First-principles data

Sb$_{3}$As (space group R3m) was studied in DFT (PBEsol) (remark: doubtful: it includes the strain energy of another functional's geometry), where its mixing enthalpy (reference states: Sb and As, both in space group R$\bar{3}$m) equals 7.570 meV atom⁻¹.

Within SevenNet-l3i5 (machine-learned potential), SbAs$_{3}$ (space group R$\bar{3}$m) is found to have a mixing enthalpy (reference states: Sb and As, both in space group R$\bar{3}$m) of -2.851 meV atom⁻¹.